First-principles data

r²SCAN gives Sn_Si substitutional defect at a 90° Shockley partial with Si core in cubic silicon carbide (F-43m) (Burgers vector 1/6⟨112⟩, line along ⟨110⟩, glide plane (111), core structure: glide set, with the double-period reconstruction, one defect per 12.3 Å of line) (remark: this method missed its lab check in Si) a binding energy to the dislocation (positive if they attract, Fermi level 0.52 eV above the valence band) of 0.93 eV and a binding energy to the dislocation (positive if they attract, Fermi level 1.72 eV above the valence band) of 0.93 eV. HSE06 on r²SCAN geometries predicts that interstitial Ge in the core of the full 60° dislocation of cubic silicon (Fd-3m) (Burgers vector 1/2⟨110⟩, line along ⟨110⟩, glide plane (111), core structure: glide set, with a 5/7 ring and its core atoms paired along the line, one defect per 15.4 Å of line) (remark: the same calculation in r2SCAN missed its lab check) has a binding energy to the dislocation (positive if they attract, Fermi level 0.23 eV above the valence band) of 1.64 eV and a binding energy to the dislocation (positive if they attract, Fermi level 0.73 eV above the valence band) of 2.43 eV.